First-principles data

Task: estimate the ωB97M-V/SMD//B3LYP-D4 result for the fifth transition state in the aqueous cleavage of the Si-N bond of Si(NH2)2(OH)-NHSiH3 (a cluster model of silicon nitride) by water (helped by H2SO4) (3 further explicit waters, etchant at 1 mol/L, its parts already together, associative path; at this point: Si-N breaks).
Answer: Si-N Wiberg bond order (bond to the leaving group) 0.04, charge of the central Si in Knizia's intrinsic atomic orbital scheme 1.88 e and leaving-nitrogen IAO charge -1.02 e